Calculated properties

With r2SCAN molecular dynamics, we obtain for the recoil ejection of ZrF from the surface of fluorinated monoclinic ZrO2(001) with a bridging-F coverage of 7.5 nm⁻² (kick along the outward normal to the group ZrF as a whole with ligands that it shared with its neighbours, which has 4 Zr-O, 1 Zr-F and 1 F-Zr bonds to the surface and whose Zr lies 1.14 Å below the highest atom, 1.07 nm² cell at 0 K) (remark: not checked against measurements) an estimated outward translational kinetic energy of emitted ZrF2O far from the surface, given a recoil of 12.88 eV of 0.74 eV, an estimated outward translational kinetic energy of emitted ZrF2O far from the surface, given a recoil of 16.85 eV of 4.39 eV and an estimated outward translational kinetic energy of emitted ZrF2O far from the surface, given a recoil of 28.08 eV of 13.22 eV.